monoclinic B₄C [Cm], P-for-C substitution, Wyck. 2a, frac. coords. 0.2 0 0.99 by HSE06 -> transition level above valence band (+1/-1) 3.06 eV, transition level below conduction band (+1/-1) 0.73 eV
Sn3GeO8 [Immm], Dy on Sn's site, site 2a at 0 0 0 by r2SCAN with HSE06 band edges (remark: further charges may be stable; 4f levels left out) -> transition level above valence band (0/-1) 0.93 eV, transition level below conduction band (0/-1) 1.95 eV
orthorhombic potassium copper zirconium sulfide (KCuZrS₃) [Cmcm], K vacancy by r2SCAN with HSE06 band edges -> transition level above valence band (0/-1) 0.01 eV, transition level below conduction band (0/-1) 1.48 eV
orthorhombic zinc beryllium sulfide (ZnBe₂S₃) [Fdd2], S self-interstitial by r2SCAN with HSE06 band edges -> transition level above valence band (+2/+1) 0.18 eV, transition level below conduction band (+2/+1) 3.92 eV, transition level above valence band (+1/0) 0.68 eV, transition level below conduction band (+1/0) 3.42 eV, transition level above valence band (0/-2) 3.46 eV, transition level below conduction band (0/-2) 0.64 eV